According to r2SCAN meta-GGA, Hf2NbIn in P4/mmm has a resistivity times mean free path along worst axis of 22.6 ×10⁻¹⁶ Ω m².